Calculated properties

Lu6O3N2 [C2/m] (+1.5% biaxial strain in the (100) plane) was studied in r2SCAN, where its density of states within about 0.4 eV of the Fermi level equals 0.337 states/eV per atom and its mean in-plane stress, positive in tension equals 4.489 GPa. Pb$_2$Si$_{11}$C [Imm2, no. 44] was studied in v2-sregTM, where its density of states within about 0.4 eV of the Fermi level equals 0.183 states/eV per atom. MnSc$_3$Mg$_2$S$_8$ [R$\bar{3}$m, no. 166] (external pressure of 3 GPa) was studied in LDA, where its density of states within about 0.4 eV of the Fermi level equals 0.234 states/eV per atom, its spin polarisation near the Fermi level equals 18.46 % and its largest spin moment on one atom equals 3.579 μB. Within EV93, AlCr$_2$Ti$_2$C$_3$ [P6$_3$/mmc, no. 194] is found to have a density of states within about 0.4 eV of the Fermi level of 0.495 states/eV per atom, a spin polarisation near the Fermi level of 29.61 % and a largest spin moment on one atom of 1.184 μB. Sc$_2$Ta$_3$S$_6$ [R32, no. 155] was studied in OFR2, where its density of states within about 0.4 eV of the Fermi level equals 0.602 states/eV per atom. Within HSE06, CuSnBaSe$_3$ [P2$_1$/m, no. 11] (under biaxial strain of -2% in the (010) plane) is found to have a density of states within about 0.4 eV of the Fermi level of 0.299 states/eV per atom. Mo6Co7 [R-3m] (+2.4% uniaxial strain along [0001], other dimensions held) was studied in r2SCAN, where its density of states within about 0.4 eV of the Fermi level equals 1.102 states/eV per atom, its spin polarisation near the Fermi level equals -22.78 %, its largest spin moment on one atom equals 1.859 μB, its energy relative to the unstrained cell equals 7.996 meV/atom and its uniaxial stress, positive in tension equals 8.415 GPa. Ti$_8$C$_2$N$_3$ [C2/m, no. 12] was studied in PBEsol, where its density of states within about 0.4 eV of the Fermi level equals 0.500 states/eV per atom. Al$_{10}$NiCo$_3$Ti$_2$ [Amm2, no. 38] was studied in r²SCAN-L, where its density of states within about 0.4 eV of the Fermi level equals 0.452 states/eV per atom. Within PBEsol, FeRbI$_3$ [P6$_3$/mmc, no. 194] (ferromagnetic alignment) is found to have a density of states within about 0.4 eV of the Fermi level of 0.700 states/eV per atom, a spin polarisation near the Fermi level of -93.63 % and a largest spin moment on one atom of 3.333 μB. Within PBEsol, MnFe$_2$ [C2/m, no. 12] (+3% [010] uniaxial strain, lateral dimensions fixed) is found to have a density of states within about 0.4 eV of the Fermi level of 1.193 states/eV per atom, a largest spin moment on one atom of 1.529 μB, an energy relative to the unstrained cell of 10.88 meV/atom and a uniaxial stress, positive in tension of 10.95 GPa. Ni$_8$IrTa$_2$ [C2/m, no. 12] (under biaxial strain of -0.75% in the (001) plane) was studied in PBEsol, where its density of states within about 0.4 eV of the Fermi level equals 1.013 states/eV per atom, its energy relative to the unstrained cell equals 1.685 meV/atom and its mean in-plane stress, positive in tension equals -3.018 GPa. Within PBEsol, LaY5As6 [C2/m] (+1% biaxial strain in the (010) plane) is found to have a density of states within about 0.4 eV of the Fermi level of 0.138 states/eV per atom, an energy relative to the unstrained cell of 2.283 meV/atom and a mean in-plane stress, positive in tension of 1.514 GPa. Ni$_8$CoFe$_2$ [C2/m, no. 12] was studied in BEEF-vdW, where its density of states within about 0.4 eV of the Fermi level equals 1.011 states/eV per atom, its spin polarisation near the Fermi level equals -58.13 % and its largest spin moment on one atom equals 2.711 μB. Within r2SCAN, Ni$_8$Co$_4$Fe [C2/m, no. 12] (external pressure of 6 GPa) is found to have a density of states within about 0.4 eV of the Fermi level of 0.866 states/eV per atom, a spin polarisation near the Fermi level of -67.82 % and a largest spin moment on one atom of 2.986 μB. AgPS [Pnma, no. 62] (+1.5% [010]/[100] shear strain) was studied in WC, where its density of states within about 0.4 eV of the Fermi level equals 0.068 states/eV per atom, its energy relative to the unstrained cell equals -0.046 meV/atom and its shear stress equals -0.013 GPa. ordered MoCoSi$_{0.25}$Ge$_{0.75}$ [P$\bar{4}$3m, no. 215] was studied in r2SCAN, where its density of states within about 0.4 eV of the Fermi level equals 0.843 states/eV per atom, its spin polarisation near the Fermi level equals 69.39 % and its largest spin moment on one atom equals 1.008 μB. Within PBEsol, Sc$_2$GeTe [P3m1, no. 156] (ordering with P3m1 symmetry, 38% of pairs unlike) is found to have a density of states within about 0.4 eV of the Fermi level of 0.451 states/eV per atom and an energy relative to the P63/mmc order of 125.4 meV/atom. NpSi$_2$ [C2/c, no. 15] was studied in N12, where its density of states within about 0.4 eV of the Fermi level equals 1.649 states/eV per atom and its largest spin moment on one atom equals 3.482 μB. Within HSE06, Al$_6$NiPtTi$_4$ [Imm2, no. 44] is found to have a density of states within about 0.4 eV of the Fermi level of 0.463 states/eV per atom. Ta$_2$PdO$_6$ [P4$_2$/mnm, no. 136] (at the lattice parameters of NiTa$_2$O$_6$) was studied in EV93 (remark: doubtful: a missing or small moment may come from starting with too little spin, or none), where its density of states within about 0.4 eV of the Fermi level equals 0.460 states/eV per atom. Co$_2$B [I4/mcm, no. 140] (nonmagnetic calculation) was studied in AM05, where its density of states within about 0.4 eV of the Fermi level equals 1.555 states/eV per atom. Within HSE06+D3(BJ), C$_4$N$_5$S$_3$ [P$\bar{1}$, no. 2] (+2% axial strain in the [010] direction) is found to have a density of states within about 0.4 eV of the Fermi level of 0.151 states/eV per atom. Cu$_6$GeO$_8$ [Fm$\bar{3}$m, no. 225] (external pressure of 6 GPa) was studied in AM05, where its density of states within about 0.4 eV of the Fermi level equals 0.408 states/eV per atom.